Simulation summary

We ran HSE06 on the Co interstitial (Co_i) in alpha-aluminium oxide (R-3c, rhombohedral) (lowest-energy structure taken separately for each charge) (remark: the supercell may bias an open shell's anisotropy; not checked against measurements) and found that its strain derivative of the defect formation energy, dE_f/dε, for biaxial tension in the (001) plane, q = +1, EF at the VBM is -90 meV/% and its ∂E_form/∂ε for [100] uniaxial loading with free lateral relaxation, tensile strain positive, charge +1, Fermi energy at the VBM is -31 meV/%.
We ran r²SCAN on Si on Hf's site in HfO2 (Pca21) (in its lowest form at each charge) (remark: the supercell may bias an open shell's anisotropy; not checked against measurements) and found that its strain derivative of the defect formation energy, dE_f/dε, for biaxial tension in the (001) plane, q = -1, EF at the VBM is -64 meV/% and its ∂E_form/∂ε for [100] uniaxial loading with free lateral relaxation, tensile strain positive, charge -1, Fermi energy at the VBM is -1 meV/%.
We ran r²SCAN on a pair made of substitutional C on the Si site and substitutional F on the O site (C_Si–F_O) in α-quartz silicon dioxide (P3221, trigonal) (lowest-energy structure taken separately for each charge) (remark: the supercell may bias an open shell's anisotropy; not checked against measurements) and found that its strain derivative of the formation energy in charge state 0 under tensile biaxial strain in the (001) plane is -7 meV/%, its strain sensitivity of the defect formation energy under [100] uniaxial tensile stress, signed minimum over orientations (q = 0) is -23 meV/% and its strain derivative of the defect formation energy for uniaxial stress along [100] (tensile strain positive), charge state 0, maximum over defect orientations is 24 meV/%.
We ran DD-r²SCAN on substitutional Cd on the Si site (Cd_Si) in beta-trisilicon tetranitride (P63/m, hexagonal) (lowest-energy structure taken separately for each charge) (remark: the spin is unsure; the supercell may bias an open shell's anisotropy; not checked against measurements) and found that its strain derivative of the formation energy in charge state 0 under tensile biaxial strain in the (001) plane is -402 meV/%, its strain sensitivity of the defect formation energy under [100] uniaxial tensile stress, signed minimum over orientations (q = 0) is -215 meV/% and its strain derivative of the defect formation energy for uniaxial stress along [100] (tensile strain positive), charge state 0, maximum over defect orientations is -26 meV/%.